{"formula": "α-quartz silica", "sg": "P3221", "case": "Hf-H pair (Hf_Si–H_i), charge 0, spin 1/2, about C1 symmetry, nucleus: O with 1 Si at 1.60 Å and 1 Hf at 1.92 Å, 2.3 Å from the atom with the most spin", "xc": "r2SCAN on HSE06 geometries", "remark": "this charge is never the stable one", "quadrupolar coupling constant χ of oxygen-17 [MHz]": -2.66, "local spin population from Voronoi analysis [electrons]": 0.042}